First-principles data

ZnO (space group P63mc) doped with 1.2×10²¹ cm⁻³ Zr (2.78% of the Zn sublattice), neutral dopants in a periodic supercell, undoped r2SCAN lattice parameters, without SOC / TASK on r2SCAN geometries (remark: not checked against measurements) / center of the conduction-band Zr d level relative to the valence band edge 4.62 eV / onset of the Zr d band within the conduction band, measured from the valence band top 4.52 eV / highest energy of the Zr d manifold in the CB relative to the VB edge 4.72 eV / occupied fraction of the conduction-band zirconium d level 0.0 % / Zr character of the Zr d level in the conduction band 75 %